At the r²SCAN level, Pd2Nb3 [I4/mmm] shows a niobium 4d density of states at the Fermi energy per eV per niobium atom of 1.00 and a palladium 4d density of states at the Fermi energy per eV per palladium atom of 0.22. According to r²SCAN, V6RuGa [Pm-3] has a vanadium 3d density of states at the Fermi energy per eV per vanadium atom of 0.94, a ruthenium 4d density of states at the Fermi energy per eV per ruthenium atom of 0.24, a gallium 4s density of states at the Fermi energy per eV per gallium atom of 0.020 and a gallium 4p density of states at the Fermi energy per eV per gallium atom of 0.089. According to r²SCAN, Ni2Sr3As4 [C2/m] has a strontium 4d density of states at the Fermi energy per eV per strontium atom of 0.19, a nickel 3d density of states at the Fermi energy per eV per nickel atom of 0.75, an arsenic 4s density of states at the Fermi energy per eV per arsenic atom of 0.018 and an arsenic 4p density of states at the Fermi energy per eV per arsenic atom of 0.38. According to r²SCAN, Ta4NiGa [I422] has a tantalum 5d density of states at the Fermi energy per eV per tantalum atom of 0.90, a nickel 3d density of states at the Fermi energy per eV per nickel atom of 0.65, a gallium 4s density of states at the Fermi energy per eV per gallium atom of 0.030 and a gallium 4p density of states at the Fermi energy per eV per gallium atom of 0.27. According to r²SCAN, FeWV14 [Cmmm] has a vanadium 3d density of states at the Fermi energy per eV per vanadium atom of 1.16, a tungsten 5d density of states at the Fermi energy per eV per tungsten atom of 0.46 and an iron 3d density of states at the Fermi energy per eV per iron atom of 0.64. At the r²SCAN level, Ir2AuZn8 [Cmmm] shows an iridium 5d density of states at the Fermi energy per eV per iridium atom of 0.58, a gold 5d density of states at the Fermi energy per eV per gold atom of 0.042 and a zinc 3d density of states at the Fermi energy per eV per zinc atom of 0.009. According to r²SCAN, Al3FeY3Ge2 [P-62m] has an yttrium 4d density of states at the Fermi energy per eV per yttrium atom of 0.091, an iron 3d density of states at the Fermi energy per eV per iron atom of 0.33, an aluminum 3p density of states at the Fermi energy per eV per aluminum atom of 0.029, a germanium 4s density of states at the Fermi energy per eV per germanium atom of 0.001 and a germanium 4p density of states at the Fermi energy per eV per germanium atom of 0.039. According to r²SCAN, Y2Ce3LaN6 [C2/m] has a lanthanum 5d density of states at the Fermi energy per eV per lanthanum atom of 0.30, a lanthanum 4f density of states at the Fermi energy per eV per lanthanum atom of 0.028, a cerium 5d density of states at the Fermi energy per eV per cerium atom of 0.19, a cerium 4f density of states at the Fermi energy per eV per cerium atom of 1.65, an yttrium 4d density of states at the Fermi energy per eV per yttrium atom of 0.21 and a nitrogen 2p density of states at the Fermi energy per eV per nitrogen atom of 0.027. At the r2SCAN+rVV10 level, PtTa2Se4S2 [C2/m] shows a platinum 5d density of states at the Fermi energy per eV per platinum atom of 0.088, a tantalum 5d density of states at the Fermi energy per eV per tantalum atom of 0.32, a selenium 4p density of states at the Fermi energy per eV per selenium atom of 0.058 and a sulfur 3p density of states at the Fermi energy per eV per sulfur atom of 0.039. At the r²SCAN level, Pt5RhY8 [I-4] shows an yttrium 4d density of states at the Fermi energy per eV per yttrium atom of 0.57, a rhodium 4d density of states at the Fermi energy per eV per rhodium atom of 0.19 and a platinum 5d density of states at the Fermi energy per eV per platinum atom of 0.11. According to r²SCAN, HfSc2YS6 [R3] has an yttrium 4d density of states at the Fermi energy per eV per yttrium atom of 0.72, a scandium 3d density of states at the Fermi energy per eV per scandium atom of 1.14, a hafnium 5d density of states at the Fermi energy per eV per hafnium atom of 1.26 and a sulfur 3p density of states at the Fermi energy per eV per sulfur atom of 0.059. At the r²SCAN level, rock salt thorium mononitride [Fm-3m] shows a thorium 6d density of states at the Fermi energy per eV per thorium atom of 0.56, a thorium 5f density of states at the Fermi energy per eV per thorium atom of 0.37 and a nitrogen 2p density of states at the Fermi energy per eV per nitrogen atom of 0.066. At the r²SCAN level, RhPdNiS4 [Imma] shows a nickel 3d density of states at the Fermi energy per eV per nickel atom of 0.31, a palladium 4d density of states at the Fermi energy per eV per palladium atom of 0.67, a rhodium 4d density of states at the Fermi energy per eV per rhodium atom of 0.43 and a sulfur 3p density of states at the Fermi energy per eV per sulfur atom of 0.42. At the r²SCAN level, Ga3Pd4Ba2Ge [P-4m2] shows a barium 5d density of states at the Fermi energy per eV per barium atom of 0.53, a palladium 4d density of states at the Fermi energy per eV per palladium atom of 0.25, a gallium 4s density of states at the Fermi energy per eV per gallium atom of 0.076, a gallium 4p density of states at the Fermi energy per eV per gallium atom of 0.61, a germanium 4s density of states at the Fermi energy per eV per germanium atom of 0.031 and a germanium 4p density of states at the Fermi energy per eV per germanium atom of 0.77. According to r²SCAN, AlNi2MgY8 [Imm2] has an yttrium 4d density of states at the Fermi energy per eV per yttrium atom of 0.97, a nickel 3d density of states at the Fermi energy per eV per nickel atom of 0.32 and an aluminum 3p density of states at the Fermi energy per eV per aluminum atom of 0.44. At the r²SCAN level, Ga2Au3Pt [Cmc2_1] shows a platinum 5d density of states at the Fermi energy per eV per platinum atom of 0.20, a gold 5d density of states at the Fermi energy per eV per gold atom of 0.074, a gallium 4s density of states at the Fermi energy per eV per gallium atom of 0.092 and a gallium 4p density of states at the Fermi energy per eV per gallium atom of 0.31. According to r²SCAN, RuFeTi6 [I4/mmm] has a titanium 3d density of states at the Fermi energy per eV per titanium atom of 1.03, an iron 3d density of states at the Fermi energy per eV per iron atom of 0.45 and a ruthenium 4d density of states at the Fermi energy per eV per ruthenium atom of 0.25. At the r²SCAN level, GaLa2Ge [P2_1/m] shows a lanthanum 5d density of states at the Fermi energy per eV per lanthanum atom of 0.50, a lanthanum 4f density of states at the Fermi energy per eV per lanthanum atom of 0.046, a gallium 4s density of states at the Fermi energy per eV per gallium atom of 0.006, a gallium 4p density of states at the Fermi energy per eV per gallium atom of 0.11, a germanium 4s density of states at the Fermi energy per eV per germanium atom of 0.005 and a germanium 4p density of states at the Fermi energy per eV per germanium atom of 0.092. According to r²SCAN, CdCuLa2As2O2 [P-4m2] has a lanthanum 5d density of states at the Fermi energy per eV per lanthanum atom of 0.055, a lanthanum 4f density of states at the Fermi energy per eV per lanthanum atom of 0.022, a copper 3d density of states at the Fermi energy per eV per copper atom of 0.28, a cadmium 4d density of states at the Fermi energy per eV per cadmium atom of 0.025, an arsenic 4s density of states at the Fermi energy per eV per arsenic atom of 0.007 and an arsenic 4p density of states at the Fermi energy per eV per arsenic atom of 0.58. According to r²SCAN, Mg3CuGa12 [P4/mmm] has a copper 3d density of states at the Fermi energy per eV per copper atom of 0.12, a gallium 4s density of states at the Fermi energy per eV per gallium atom of 0.13 and a gallium 4p density of states at the Fermi energy per eV per gallium atom of 0.28. According to r²SCAN, Ru5Sc6 [Immm] has a scandium 3d density of states at the Fermi energy per eV per scandium atom of 0.46 and a ruthenium 4d density of states at the Fermi energy per eV per ruthenium atom of 0.43. According to r²SCAN, RuZr6N [P-1] has a zirconium 4d density of states at the Fermi energy per eV per zirconium atom of 0.58, a ruthenium 4d density of states at the Fermi energy per eV per ruthenium atom of 0.21 and a nitrogen 2p density of states at the Fermi energy per eV per nitrogen atom of 0.048. At the r²SCAN level, Ga2Au2ZrGd [P-6m2] shows a gadolinium 5d density of states at the Fermi energy per eV per gadolinium atom of 0.85, a gadolinium 4f density of states at the Fermi energy per eV per gadolinium atom of 0.020, a zirconium 4d density of states at the Fermi energy per eV per zirconium atom of 0.87, a gold 5d density of states at the Fermi energy per eV per gold atom of 0.077, a gallium 4s density of states at the Fermi energy per eV per gallium atom of 0.014 and a gallium 4p density of states at the Fermi energy per eV per gallium atom of 0.17. At the r²SCAN level, Sn3AlPt4Ca2 [P-4m2] shows a calcium 3d density of states at the Fermi energy per eV per calcium atom of 0.39, a platinum 5d density of states at the Fermi energy per eV per platinum atom of 0.35, an aluminum 3p density of states at the Fermi energy per eV per aluminum atom of 0.45, a tin 5s density of states at the Fermi energy per eV per tin atom of 0.041 and a tin 5p density of states at the Fermi energy per eV per tin atom of 0.47.